DFT results

| Crystal | Theory | Remark | 0 K thermochemical limit for the reaction [eV] |
|---|---|---|---|
| gas-phase negative ion formation via e⁻ + OsOF3 → OsOF2⁻ + F | r2SCAN-D4//ωB97X-D3(BJ) | not checked against measurements | 1.78 |